Simulation summary

PdAuAg (space group C2), (100) surface, 9.2 Å film; r2SCAN+SOC; work function φ: 4.91 eV